DFT results

Q: What does r2SCAN+rVV10 give for a free-standing (011) film of 8 cation layers cut from polar orthorhombic (Pca21) Hf0.5Zr0.5O2 (polar axis c, Hf and Zr in alternate planes, with 1 × (O replaced by NH) on each face per 37 Å² cell, faces named by its polarization as cut) (remark: not checked against measurements; the film left that phase as it relaxed, and what it became depends on the search)?
A: The relative change in interlayer spacing from the bulk value for cation layers 7 and 8 (layer 1 at the positive face of the polarisation) is -34.0 %.

Task: estimate the r2SCAN+rVV10 result for a freestanding ZrO2 membrane with (011) faces and 8 cation layers, derived from the polar oIII polymorph (Pca2_1) (c as the polar axis, biaxial strain of -1.5%, no adsorbates, positive and negative faces defined by the unrelaxed slab's polarization) (remark: this method missed its lab check; the film left that phase as it relaxed, and what it became depends on the search).
Answer: relative change in interlayer spacing from the bulk value for cation layers 7 and 8 (layer 1 at the positive face of the polarisation) -34.8 %

Q: What does r2SCAN+rVV10 give for a free-standing (111) film of 8 cation layers cut from cubic P-43m HfO2 (bare, held to its symmetry) (remark: this method missed its lab check; keeps its phase only while its symmetry is held)?
A: The deviation of the cation interplanar spacing d_7,8 from its bulk value (planes indexed from the higher-vacuum-level surface) is -1.8 %.